DFT results

Cu2CdPbS4 (I-42m), on the lattice of Cu2CdGeS4 by HSE06 hybrid DFT -> computed smallest direct gap 0.397 eV
barium metatantalate (P-31m, trigonal) by DFT-LDA -> hole mass (harmonic mean over directions) 1.018 m_e, shear modulus (Hill average) 41.04 GPa, Young's modulus (Hill average) 108.7 GPa, elastic constant C11 236.8 GPa, elastic constant C12 129.7 GPa
HfSe3 (P21/m), +1.5% uniaxial strain along [010] by r²SCAN+D3(BJ) -> volume 23.8 Å³/atom
ordered PbS0.8Se0.2 (C2/m, monoclinic) by GGA-PBEsol -> bulk modulus 59 GPa
Ga3BiSeTe5 (Cm), on the lattice of BiSb3SeTe5 by r²SCAN+rVV10 -> mean distance to the nearest neighbour 2.668 Å, mean distance from the Ga site to its 6 nearest neighbours 2.995 Å
GeSi5 (I-4m2, tetragonal) by GFN1-xTB (tight binding) -> volume 22.4 Å³/atom
AgNiPtW (I-4m2, tetragonal) by GGA-PBEsol -> resistivity times mean free path, ρλ (mean over directions) 12.03 10⁻¹⁶ Ω m², resistivity times mean free path, ρλ (in the basal plane) 9.834 10⁻¹⁶ Ω m², resistivity times mean free path, ρλ (along c) 21.78 10⁻¹⁶ Ω m², Poisson's ratio (Hill average) 0.362, longitudinal speed of sound in a polycrystal 4.701 km/s, transverse speed of sound in a polycrystal 2.183 km/s
Ag5Zr (Cmmm, orthorhombic) by EAM (force field) (remark: without LO-TO splitting) -> highest zone-center phonon 196 cm-1
CSi7 (P-4m2, tetragonal), (110)-plane biaxial strain: -1.6% by GGA-PBEsol -> volume 16.9 Å³/atom
SbAlF6 (R-3), on the lattice of IrAlF6 by HISS (remark: without LO-TO splitting) -> highest zone-center phonon 627 cm-1
BaIrO6Rh (P312, trigonal), +1% axial strain in the [0001] direction by HSE06 hybrid DFT (remark: doubtful) -> computed band gap 0.48 eV
Si2W2Zr (P4/mbm, tetragonal) by WC -> density of states within about 0.2 eV of the Fermi level 0.658 states/eV per atom